An erbium-for-silicon substitution in 4H-silicon carbide (4H, Si(k) site, q = -1, defect concentration 1×10²⁰ cm⁻³, free-carrier scattering neglected, directionally averaged) was studied in r2SCAN + T-matrix and Boltzmann transport (remark: this method missed its lab check on dopants that give free carriers; the defect's scattering is probably a little low), where its lattice thermal conductivity κL at 300 K including only the force-constant perturbation of the defect equals 209 W/(m K).